Simulation summary

Calculations on rhombohedral AgNiAsCl (R3m, rhombohedral) with PET-OMat-S (machine-learned potential) yield a bulk modulus of 61 GPa.